Calculated properties

tetragonal RhMo$_{4}$V$_{5}$ (space group P4/mmm, tetragonal), (101) facet, 8.9 Å film | r2SCAN | mean distance to the closest neighbouring atom: 2.500 Å | height difference between the highest and lowest nuclei in the film: 7.957 Å | minimum nearest-neighbour distance: 2.358 Å
Pt5Cu7 (space group C2/m) | r2SCAN | volume: 13.3 Å³ per atom
orthorhombic Zn$_{2}$CdMgO$_{4}$ (space group Pmm2, orthorhombic), mercury substitutional on zinc, 1 in 8 | M06-SX | calculated widest gap in the density of states around E$_{F}$: 2.234 eV | calculated occupied-unoccupied gap: 2.234 eV
tetragonal ordered Hf$_{0.2}$Zr$_{0.8}$C (space group I4/mmm, tetragonal), neutral zirconium-on-hafnium antisite, 50-atom cell, from the pure elements | r2SCAN | E$_{f}$: 0.13 eV
orthorhombic SnTi$_{8}$GeN$_{4}$O$_{2}$ (space group Imm2, orthorhombic) | PBEsol | enthalpy of formation: -1.78 eV atom⁻¹
tetragonal NiSiP$_{2}$ (space group P$\bar{4}$m2, tetragonal), neutral phosphorus vacancy, 32-atom cell | r2SCAN+rVV10 | N(E) within ~0.4 eV of E$_{F}$: 0.403 states/eV per atom
monoclinic PdV$_{5}$ (space group C2/m, monoclinic), silver substitutional on palladium, 1 in 4 | HSE06 | N(E) within ~0.4 eV of E$_{F}$: 0.652 states/eV per atom
cubic HfNH (space group F$\bar{4}$3m, cubic), (110) facet, 7.0 Å film | HSE06 | height difference between the highest and lowest nuclei in the film: 5.720 Å | minimum nearest-neighbour distance: 1.893 Å